r2SCAN+rVV10 gives rhombohedral Sr2BiBr (R-3m, no. 166) an electron occupation of the 6s subshell per bismuth atom of 1.8, an occupied Bi 6s band centre relative to the VBM of -9.51 eV, an electron occupation of the 6p subshell per bismuth atom of 5.0, an occupied Bi 6p band centre relative to the VBM of -0.88 eV, an electron occupation of the 4p subshell per bromine atom of 5.7 and an occupied Br 4p band centre relative to the VBM of -4.85 eV.
r²SCAN predicts that Ta4CuP (P4/mcc) has a mean atoms-in-molecules (AIM) charge on Ta of 0.69 e, a mean atoms-in-molecules (AIM) charge on Cu of -1.19 e and a mean atoms-in-molecules (AIM) charge on P of -1.55 e.
r²SCAN gives cubic MnNiRhIn (F-43m, no. 216) an electron occupation of the 5s subshell per indium atom of 1.2, a normalized first moment of the occupied In 5s projected density of states about E_F of -6.81 eV, an electron occupation of the 5p subshell per indium atom of 2.5 and a normalized first moment of the occupied In 5p projected density of states about E_F of -3.71 eV.
r²SCAN predicts that hexagonal Mn2Sn (P63/mmc, no. 194) has a plasma energy of 2.97 eV, a √⟨v_F²⟩ of 3.36 ×10⁵ m/s, a ρ_0λ product of 21.9 ×10⁻¹⁶ Ω m², a minimum plasma frequency of 2.85 eV, a maximum plasma frequency of 3.21 eV and a ρλ product along the best axis of 18.8 ×10⁻¹⁶ Ω m².